Computed values

- LiNpSbS4 (#74): r2SCAN+rVV10 formation energy per atom -1.20 eV/atom
- AgRuF6 (#163): DFT-r2SCAN formation energy per atom -1.85 eV/atom
- Y3TeBr7 (#8): r2SCAN+rVV10 formation energy per atom -2.03 eV/atom
- MgFe3B4 (#63): DFT-r2SCAN formation energy per atom -0.08 eV/atom
- Zr2Ru6B (Fm-3m): DFT-r2SCAN formation energy per atom -0.39 eV/atom
- Tb2RhSi3 (#194): DFT-r2SCAN formation energy per atom -1.02 eV/atom
- KEuO2 (P63/mmc): DFT-r2SCAN formation energy per atom -2.56 eV/atom
- Na2HP3O9 (#2): DFT-r2SCAN formation energy per atom -2.24 eV/atom
- Ni20Zn3B6 (#225): DFT-r2SCAN formation energy per atom -0.27 eV/atom
- Mg2CoRh5B2 (#127): DFT-r2SCAN formation energy per atom -0.51 eV/atom
- RbLiPuS3 (#63): r2SCAN+rVV10 formation energy per atom -1.72 eV/atom
- Rb3Tl3GeO8 (R-3m): DFT-r2SCAN formation energy per atom -1.24 eV/atom